DFT results

[TASK] YInAl₂N₄ in I-4, No. 82, +3% biaxial strain in the (001) plane: calculated E_gap = 2.8 eV